Simulation summary

| compound | symmetry | case | theory | remark | result |
|---|---|---|---|---|---|
| IrCuB | Fdd2 | neutral Cu self-interstitial (Cu_i), calculated in a cell of 24 atoms | DFT-r2SCAN | - | average DOS within approximately ±0.4 eV of the Fermi level 0.235 states/eV per atom |
| SrRh2Ga2(100) surface | P4/nmm | film 8.7 angstroms in thickness | DFT-r2SCAN | doubtful | average DOS within approximately ±0.2 eV of the Fermi level 0.385 states/eV per atom |
| Ta2W3S9Se | R3m | - | r²SCAN+rVV10 | - | a-axis lattice constant 3.246 Å; c lattice constant 92.94 Å |
| Ca2Zn3GaGe4 | C222 | Cd atom occupying a Zn lattice site (Cd_Zn) (4-fold site), 1 out of 9 | DFT-r2SCAN | - | average DOS within approximately ±0.4 eV of the Fermi level 0.201 states/eV per atom |
| Cs2Rb2OBr2 | I4/mmm | neutral Cu at an interstitial site (Cu_i), 35-atom supercell, referenced to the pure elements | PET-OMat-S (machine-learned potential) | - | formation enthalpy 1.73 eV |
| CaZrMn4Si4 | P4/mmm | Pb atom occupying a Si lattice site (Pb_Si) (site 2 of 2), 1 out of 16 | DFT-r2SCAN | doubtful: the average over energy may be far from the value at the Fermi level itself, and can even change the other way | DOS spin polarization near EF -28.05 % |
| Ta2Mo2S3Se5 | P3m1 | - | rVV10 | - | average DOS within approximately ±0.4 eV of the Fermi level 0.404 states/eV per atom |
| BaMg2LaCo | P4/mmm | neutral Co vacancy defect (Vac_Co), calculated in a cell of 30 atoms | DFT-HSE06 | - | average DOS within approximately ±0.4 eV of the Fermi level 0.566 states/eV per atom |
| YPSe4 | P-1 | 2D sheet, 2-layer slab | rVV10 | - | energy of cleavage 0.35 J/m2 |
| Ga4Al2P3Sb2As | R3 | - | PET-OMat-S (machine-learned potential) | - | mean atomic volume 24.1 Å3/atom |
| Cs2BrClF2 | I4mm | neutral Cs vacancy defect (Vac_Cs) (site 1 of 2), calculated in a cell of 30 atoms | DFT-PBEsol | - | net spin magnetization integrated over the cell 1 μ_B; largest on-site spin moment 0.075 μ_B |
| LaAuCu2 | R3m | - | r²SCAN+rVV10 | doubtful: it includes the strain energy of another functional's geometry | formation energy -0.35 eV per atom |